Calculated properties

Q: What does optB88-vdW//rev-vdW-DF2 give for Al(CH<sub>3</sub>)* on Mo(321) (remark: the same calculation in rev-vdW-DF2 missed its lab check)?
A: The formation energy with Al(s), CH<sub>4</sub>(g) and H<sub>2</sub>(g) as reference states is -1.18 eV.

Task: estimate the rev-vdW-DF2 result for Ti(C2H5)CpCl2 adsorbed on Al-terminated Al3Ti(110) (remark: this method missed its lab check; a bond is so stretched that an adsorbate may be little more than its pieces).
Answer: formation energy w.r.t. Ti(s) + CH<sub>4</sub>(g) + HCl(g) + H<sub>2</sub>(g) 2.60 eV

Task: estimate the HSE result for F on O's site in amorphous In-Ga-Zn oxide (In:Ga:Zn = 2:1:3) (at an O site originally bonded to Zn at 1.98 Å, Zn at 2.02 Å, In at 2.07 Å, In at 2.23 Å, Fermi level at the conduction band minimum, against ½F2 and ½O2) (remark: a learned potential made the glass; not checked against measurements; one site in one model).
Answer: E^f (q = +1) -0.77 eV

Task: estimate the r²SCAN result for a Si monovacancy near the interface between Si<sub>3</sub>N<sub>4</sub> and Si(001) (distance to interface 2: 9.3 Å, within Si, site coordination: 4 Si, Fermi level: Si VBM, reference phase: Si) (remark: one site in one model; a nearby site is lower; a lower state of another sort isn't counted; the defect moves or rebonds away from this site; not checked against measurements).
Answer: defect formation energy E<sub>f</sub> for q = -1 4.43 eV